Computed values

| crystal | symmetry | functional | remark | result |
|---|---|---|---|---|
| HfVTi<sub>2</sub>O<sub>8</sub> | Cmmm | r2SCAN+rVV10 | doubtful | electronic DOS in a window of about ±0.4 eV centered on the Fermi energy 0.229 states/eV per atom; spin polarisation of the electronic states near the Fermi level 99.65 % |
| Mo<sub>3</sub>NbS<sub>5</sub>Se<sub>3</sub> | P3m1 | DFT (r2SCAN) | - | electronic DOS in a window of about ±0.4 eV centered on the Fermi energy 0.231 states/eV per atom |